Computed values

| Compound | Symmetry | System | Theory | Remark | Result | measured |
|---|---|---|---|---|---|---|
| Sn2Sb2Se5 | Cm | - | LDA | doubtful: it includes the strain energy of another functional's geometry | E_form -0.27 eV atom⁻¹ | Sn2Sb2Se5 (phase not stated): formation enthalpy -338.6 kJ/mol (298 K, EMF) |
| Al3Cu2Ni2 | C2/m, No. 12 | - | EAM (force field) | - | softest optical mode frequency at q = 0 (negative if unstable) 96.52 cm⁻¹ | - |
| MoW2NbSe8 | P3m1, No. 156 | Sb-on-W substitution (Sb_W) (site 2 of 2), site fraction 1/8 | PBE+D3(BJ) | doubtful | D(E) averaged from about 0.4 eV below to about 0.4 eV above EF 0.309 states/eV per atom | - |
| NaSnP | P63mc | (11-20) surface, 5.9 Å film | r²SCAN | - | electron affinity (EA) 3.16 eV | - |
| Pb4SSe2Te | Cm, No. 8 | two-dimensional structure, 2L | LDA | - | calculated minimum direct band gap 0.913 eV | - |
| ferroelectric TaLiO3 | - | (11-20) surface plane, film thickness 5.1 Å | PBE | - | calculated minimum direct band gap 3.881 eV | bulk TaLiO3 (R3c): smallest direct gap 4.9 eV (298 K) |
| SiC | P3m1, No. 156 | N-on-C substitution (N_C) (site 3 of 5), site fraction 1/20 | PET-OMat-S (machine-learned potential) | - | substitution energy -1.15 eV | - |
| Hg2Cd3S4Se | R3m, No. 160 | - | PBE | - | unit-cell edge length a 4.249 Å; unit-cell edge length c 51.96 Å | - |
| NiPtFe2 | Pmmm, No. 47 | (110) surface plane, film thickness 6.3 Å | PBEsol | - | D(E) averaged from about 0.2 eV below to about 0.2 eV above EF 0.862 states/eV per atom; spin polarization near the Fermi level -66.86 %; largest atomic spin magnetic moment 2.854 Bohr magnetons | - |
| Ga5PAs4 | R3m, No. 160 | - | PBEsol | - | E_form -0.33 eV atom⁻¹ | - |
| cuprostibite (Cu2Sb) | - | (100) surface plane, film thickness 6.1 Å | revPBE | doubtful: it includes the strain energy of another functional's geometry | surface energy 0.71 J m⁻² | - |
| Sb2Se3 | Pnma, No. 62 | two-dimensional structure, layer count 1 | MACE-MPA-0+D3(BJ) (machine-learned potential) | - | cleavage energy Ecl 0.52 J m⁻² | - |
| MoW2 | P-3m1, No. 164 | (10-10) surface plane, film thickness 3.9 Å | LDA | - | calculated bandgap energy 0.00 eV | - |
| VLi2O2 | C2/m, No. 12 | neutral vacancy on the vanadium sublattice (v_V), periodic cell with 30 atoms | PBEsol | - | net spin magnetization integrated over the cell 3 Bohr magnetons; largest atomic spin magnetic moment 2.326 Bohr magnetons | - |
| TiNb2Al9 | C2/m | - | PET-OMat-S (machine-learned potential) | - | mean atomic volume 16.0 Å^3/atom | - |
| PbGe3STe3 | Pm, No. 6 | - | rev-vdW-DF2 | doubtful | calculated bandgap energy 0.39 eV | - |
| SnPbSi3Ge5 | Cm | - | rSCAN | doubtful: it includes the strain energy of another functional's geometry | E_form 0.13 eV atom⁻¹ | - |
| Sb8SeS11 | Pm | - | PBE+D3(BJ) | - | density 4.934 g/cm^3; average nearest-neighbor distance 2.551 Å; unit-cell edge length a 10.93 Å; b 3.853 Å; unit-cell edge length c 11.23 Å; angle β between the conventional lattice vectors a and c 90.20 degrees | - |
| BiSb3Te6 | - | sheet | PBEsol | - | ionisation energy 5.15 eV | - |
| InTe | - | neutral vacancy on the In sublattice (V_In) in a sheet, periodic cell with 36 atoms | LDA | doubtful | work function Φ 5.45 eV | - |
| GaInSb2 | P3m1, No. 156 | (11-20) surface plane, film thickness 4.5 Å | PBEsol | - | ionisation energy 5.07 eV | - |
| WTaS2Se2 | P-6m2, No. 187 | Bi-on-Ta substitution (Bi_Ta), 25% Bi doping | PBE+D3(BJ) | doubtful: the average over energy may be far from the value at the Fermi level itself, and can even change the other way | D(E) averaged from about 0.4 eV below to about 0.4 eV above EF 0.311 states/eV per atom | - |
| defect chalcopyrite Ga2CdTe4 | - | Cu-on-Cd substitution (Cu_Cd), site fraction 1/5 | PBE | doubtful | net spin magnetization integrated over the cell 0.329 Bohr magnetons; largest atomic spin magnetic moment 0.052 Bohr magnetons | - |
| ZnMnTe2 | R3m, No. 160 | (11-20) surface plane, film thickness 8.7 Å | PBEsol | not the ground state | average nearest-neighbor distance 2.613 Å; z_max − z_min of the slab's atomic positions 7.149 Å; minimum interatomic distance 2.575 Å | - |